Simulation summary

We ran HISS on tetragonal ordered TaVSi2Sb1.5P0.5 (space group I4mm) and found that its calculated band gap is 0.00 eV.

We ran HSE06 on cubic LiZrRuSb (space group F-43m) and found that its calculated band gap is 1.93 eV.

We ran HSE06 on tetragonal YbPt2Si2 (space group I4/mmm) and found that its calculated band gap is 0.00 eV.

When ZnS (4H, P63mc) at ambient pressure is measured, the band gap is 3.85 eV. When 4H-ZnS (space group P63mc) (at 7.5 GPa) is calculated with GW (G0W0 from HSE06), the calculated band gap is 4.28 eV.

When monoclinic VW2CN2 (space group C2) (at 5 GPa) is calculated with TASK, the calculated band gap is 0.00 eV.

When KRb2TlCl6 (space group R-3) is calculated with HSE06, the calculated band gap is 3.79 eV.

When tetragonal GaAl2As3 (space group I-4m2) (-2% uniaxial strain along [001]) is calculated with HSE06, the calculated band gap is 1.92 eV.

When monoclinic Ba2CuAgCd2S5 (space group Cm) (+2.25% biaxial strain in the (001) plane) is calculated with WC, the calculated band gap is 0.90 eV.